Calculated properties

## LiNiPO₄ (lithium nickel phosphate) (Pnma, No. 62)
r2SCAN+U results
average Bader charge of Li: 0.91 e
average Bader charge of Ni: 1.41 e
average Bader charge of P: 3.85 e
average Bader charge of O: -1.54 e

## MnPtZn₂ (I4/mmm, No. 139)
DFT-r2SCAN results
average Bader charge of Mn: 0.80 e
average Bader charge of Pt: -1.30 e
average Bader charge of Zn: 0.25 e

## Ba₅Au₂N₂ (C2/m, No. 12)
r2SCAN+rVV10 results
average Bader charge of Ba: 1.15 e
average Bader charge of Au: -1.08 e
average Bader charge of N: -1.79 e

## V2W3Cr4 (P-3m1)
DFT-r2SCAN results
average Bader charge of V: 0.79 e
average Bader charge of W: -0.61 e
average Bader charge of Cr: 0.06 e

## CaNiAl3 (I4mm)
DFT-r2SCAN results
average Bader charge of Ca: 1.36 e
average Bader charge of Ni: -2.72 e
average Bader charge of Al: 0.45 e

## BaZnO₂ (barium zinc oxide) (Pna2₁, No. 33)
DFT-r2SCAN results
average Bader charge of Ba: 1.52 e
average Bader charge of Zn: 1.22 e
average Bader charge of O: -1.37 e

## C₁₂H₁₂NaO₁₂Tb (C222₁, No. 20)
r2SCAN+rVV10 results
average Bader charge of Na: 0.91 e
average Bader charge of Tb: 2.30 e
average Bader charge of H: 0.36 e
average Bader charge of C: 0.64 e
average Bader charge of O: -1.27 e

## AgAl (P6̄m2, No. 187)
DFT-r2SCAN results
average Bader charge of Ag: -0.67 e
average Bader charge of Al: 0.67 e

## Co3Mn2Cr3O16 (Cm)
r2SCAN+U results
average Bader charge of Co: 1.68 e
average Bader charge of Mn: 2.02 e
average Bader charge of Cr: 2.06 e
average Bader charge of O: -0.95 e

## SrCa₃ (P4/mmm, No. 123)
DFT-r2SCAN results
average Bader charge of Sr: 0.80 e
average Bader charge of Ca: -0.27 e

## Rb₂SrCdI₆ (R3̄, No. 148)
r2SCAN+rVV10 results
average Bader charge of Rb: 0.85 e
average Bader charge of Sr: 1.53 e
average Bader charge of Cd: 0.94 e
average Bader charge of I: -0.70 e

## Ca₄Sb₂Te (I4̄2d, No. 122)
r2SCAN+rVV10 results
average Bader charge of Ca: 1.40 e
average Bader charge of Sb: -2.03 e
average Bader charge of Te: -1.55 e

## Dy2VO5 (P21/c)
r2SCAN+U results
average Bader charge of Dy: 2.21 e
average Bader charge of V: 2.11 e
average Bader charge of O: -1.31 e

## Mg₃Pd₃Au₂ (Pmmm, No. 47)
DFT-r2SCAN results
average Bader charge of Mg: 1.60 e
average Bader charge of Pd: -0.79 e
average Bader charge of Au: -1.21 e

## orthorhombic triiron boride
DFT-r2SCAN results
average Bader charge of Fe: 0.25 e
average Bader charge of B: -0.75 e

## Ba₃RhCu (P2₁/m, No. 11)
DFT-r2SCAN results
average Bader charge of Ba: 0.91 e
average Bader charge of Rh: -1.68 e
average Bader charge of Cu: -1.05 e